DFT results

With PET-OMat-S (machine-learned potential), we obtain for Mg5Pb3S4Se2Te2 [I4mm, #107] (remark: doubtful: the cell and its end members may not have kept one structure) an enthalpy of mixing ΔH_mix from the P4mm end members Pb4S2SeTe and Mg4S2SeTe of 120.7 meV/atom.